First-principles data

Formula & Case & Theory & Remark & Result \\
\hline
gaseous ScCl2(OEt) & name: dichloro(ethoxo)scandium & ωB97X-D3(BJ) & - & Hirshfeld charge on the Sc atom 0.74 e; Hirshfeld charge on each Cl atom -0.28 e; Hirshfeld charge on the ethoxo ligand -0.19 e \\
gaseous Sc(NCO)3⁺ & doublet, cation of: tris(isocyanato)scandium & ωB97X-D3(BJ) & - & Hirshfeld charge on the Sc atom 1.12 e; least positive Hirshfeld charge on one isocyanato ligand -0.18 e; most positive Hirshfeld charge on one isocyanato ligand 0.03 e; Hirshfeld spin population on the Sc atom -0.02; lowest Hirshfeld spin population on one isocyanato ligand 0.00; highest Hirshfeld spin population on one isocyanato ligand 0.51 \\
gaseous ScMe2⁻ & singlet, anion of: dimethylscandium & ωB97X-D3(BJ) & - & Hirshfeld charge on the Sc atom -0.17 e; Hirshfeld charge on each methyl ligand -0.42 e \\
gaseous ScH2 & name: scandium dihydride & ωB97X-D3(BJ) & - & Hirshfeld charge on the Sc atom 0.49 e; Hirshfeld charge on each H atom -0.25 e; Hirshfeld spin population on the Sc atom 1.00; Hirshfeld spin population on each H atom 0.00 \\
gaseous ScBr & name: scandium monobromide & ωB97X-D3(BJ) & a ground state's spin is unsure & Hirshfeld charge on the Sc atom 0.30 e; Hirshfeld charge on the Br atom -0.30 e; Hirshfeld spin population on the Sc atom 1.97; Hirshfeld spin population on the Br atom 0.03 \\
gaseous ScCl3(SMe2)⁺ & doublet, cation of: trichloro(dimethyl sulfide)scandium & ωB97X-D3(BJ) & - & Hirshfeld charge on the Sc atom 0.66 e; least positive Hirshfeld charge on one Cl atom -0.18 e; most positive Hirshfeld charge on one Cl atom -0.10 e; Hirshfeld charge on the dimethyl sulfide ligand 0.81 e; Hirshfeld spin population on the Sc atom 0.02; lowest Hirshfeld spin population on one Cl atom 0.00 \\
gaseous ScI⁻ & doublet, anion of: scandium monoiodide & ωB97X-D3(BJ) & - & Hirshfeld charge on the Sc atom -0.56 e; Hirshfeld charge on the I atom -0.44 e; Hirshfeld spin population on the Sc atom 0.99; Hirshfeld spin population on the I atom 0.01 \\
gaseous Sc(OMe)2⁻ & singlet, anion of: dimethoxoscandium & ωB97X-D3(BJ) & - & Hirshfeld charge on the Sc atom -0.19 e; Hirshfeld charge on each methoxo ligand -0.40 e \\
gaseous ScCl2Br⁻ & doublet, anion of: bromodichloroscandium & ωB97X-D3(BJ) & - & Hirshfeld charge on the Sc atom 0.18 e; Hirshfeld charge on each Cl atom -0.39 e; Hirshfeld charge on the Br atom -0.39 e; Hirshfeld spin population on the Sc atom 0.95; Hirshfeld spin population on each Cl atom 0.02; Hirshfeld spin population on the Br atom 0.02 \\
gaseous ScFCl2⁻ & doublet, anion of: dichlorofluoroscandium & ωB97X-D3(BJ) & - & Hirshfeld charge on the Sc atom 0.22 e; Hirshfeld charge on the F atom -0.40 e; Hirshfeld charge on each Cl atom -0.41 e; Hirshfeld spin population on the Sc atom 0.95; Hirshfeld spin population on the F atom 0.01; Hirshfeld spin population on each Cl atom 0.02 \\
gaseous Sc(OH)2 & name: dihydroxoscandium & ωB97X-D3(BJ) & - & Hirshfeld charge on the Sc atom 0.56 e; Hirshfeld charge on each hydroxo ligand -0.28 e; Hirshfeld spin population on the Sc atom 0.96; Hirshfeld spin population on each hydroxo ligand 0.02 \\